Calculated properties

Task: estimate the r2SCAN meta-GGA result for vacancy-trapped boron in Rh (rhodium metal) (Fm-3m) (B coordinated by 5 Rh, vacancy formation energy included, relative to α-rhombohedral boron) (remark: not checked against measurements).
Answer: solution energy (without zero-point energy) 1.00 eV

Q: What does transition-state theory on rev-vdW-DF2//r2SCAN+rVV10 give for the etch step (*Ge)2(*GeH)SiH + HCl(g) → (*Ge)(*GeH)SiHCl + *GeH (HCl breaking the Si-Ge back bond; Ge in place of three of the site's Si neighbours) on Si(100)-(2×1), with one H on each dimer atom (1.18 nm² cell) (remark: r2SCAN+rVV10 missed its lab check on barriers; a lower path may exist; other bonds change too)?
A: The log10 of the rate of crossing the barrier in s⁻¹ (from the gas at 1 Torr, per free site, 25 °C) is -15.1, the log10 of the rate of crossing the barrier in s⁻¹ (from the gas at 1 Torr, per free site, 250 °C) is -7.4, the log10 of the rate of crossing the barrier in s⁻¹ (from the gas at 1 Torr, per free site, 600 °C) is -3.2, the log10 of the rate constant of crossing the barrier in s⁻¹ (from the adsorbed state, 25 °C) is -8.5 and the log10 of the rate constant of crossing the barrier in s⁻¹ (from the adsorbed state, 250 °C) is 0.1.

Q: What does PBE0-D3(BJ)//ωB97X-D3(BJ) give for gaseous HfCl4(NH3) (name: amminetetrachlorohafnium) (remark: not checked against measurements)?
A: The vertical ionization energy is 10.67 eV, the adiabatic ionization energy is 9.84 eV, the vertical electron affinity is 0.38 eV, the adiabatic electron affinity is 0.74 eV and the anion vertical detachment energy is 1.62 eV.

Task: estimate the ωB97M-V//ωB97X-D3(BJ) result for the gas-phase dissociation SbCl2(SMe)⁻ → SbCl(SMe) + Cl⁻ (remark: not checked against measurements).
Answer: dissociation energy at 0 K 1.50 eV

Q: What does DFT (PBEsol) give for tetragonal (P42/nmc) ZrO2 with N on 3.12% of the anion sites and compensating vacancies on 1.56% of the O sites (clamped to the polar phase's (001) plane at 0% biaxial strain, in its own lowest orientation, Zr32O61N2 cell) (remark: the same calculation in r2SCAN+rVV10 missed its lab check)?
A: The mean static permittivity (at fixed strain) is 50.3, the static permittivity normal to the film (at fixed strain, with its fourfold axis in the film's plane) is 64.5, the lowest principal static permittivity (at fixed strain) is 20.8, the middle principal static permittivity (at fixed strain) is 59.4 and the highest principal static permittivity (at fixed strain) is 70.8.

Q: What does DD-PBE0 on r2SCAN geometries give for a single interstitial Tl atom in a-Si3N4 (mean of per-cell minimum-energy sites) (remark: not checked against measurements; a learned potential made the glass; the guest binds to a flaw of the glass in some cells; charge or spin leaves the guest in some cells)?
A: The transition level above valence band (+3/+1) is 0.73 eV.

Q: What does r2SCAN meta-GGA give for an O vacancy with added H near the interface of orthorhombic Hf0.5Zr0.5O2(100) on amorphous SiO2 (depth into orthorhombic Hf0.5Zr0.5O2 from interface 1: 0.7 Å) (remark: one site in one model; the passivant doesn't stay bonded at the defect; its depth differs with its charge; this method missed its lab check)?
A: The O-H bond length (charge state +3) is 0.979 Å, the harmonic O-H stretch wavenumber (charge state +3) is 3433 cm-1, the anharmonic O-H stretch wavenumber (charge state +3) is 3152 cm-1, the harmonic O-D stretch wavenumber (charge state +3) is 2500 cm-1 and the anharmonic O-D stretch wavenumber (charge state +3) is 2352 cm-1.

Q: What does transition-state theory on rev-vdW-DF2//r2SCAN+rVV10 give for the reaction C5H9O2* → C4H9* + CO2 at a full inhibitor layer of pivalic acid (bound by tBuCOOH → C5H9O2* + ½ H2; 3.8 per nm²) on clean (0001) surface of ruthenium (A = 1.57 nm² per cell) (remark: r2SCAN+rVV10 missed its lab check on layers' densities and losses; a higher saddle may lie on the way; other bonds change too; with estimated vibrations)?
A: The Arrhenius activation energy of the forward reaction (250 °C) is 1.49 eV, the log10 of the rate constant of the forward reaction in s⁻¹ (250 °C) is -1.2 and the log10 of the reverse rate constant in s⁻¹ (250 °C) is 9.0.